Simulation summary

ScMo2O6 in P21/c; r2SCAN meta-GGA; net magnetic moment 0.1 μB/atom
Pr$_{12}$Ni$_{6}$Tl(110) slab in Im$\bar{3}$, spin-restricted; r2SCAN meta-GGA; surface energy 1.0 J/m2